Calculated properties

| formula | space group | case | method | result |
|---|---|---|---|---|
| Ni4Pt4CoFe | P4mm | - | HISS | net magnetization 1.1 Bohr magnetons per atom |
| Hf2STe3 | C2/m | neutral Hf vacancy (8-fold site), 36-atom cell | r2SCAN+D3(BJ) | density of states within about 0.4 eV of the Fermi energy 0.278 states/eV per atom |